the V-Mn compound VMn2 [Fd-3m] was studied in MACE-MPA-0 (machine-learned potential), where its Hill shear modulus equals 77.62 GPa, its polycrystalline Young's modulus (Hill) equals 206.0 GPa, its single-crystal elastic constant C11 equals 292.3 GPa, its single-crystal elastic constant C12 equals 151.3 GPa, its single-crystal elastic constant C44 equals 82.77 GPa and its ν (Hill average) equals 0.327.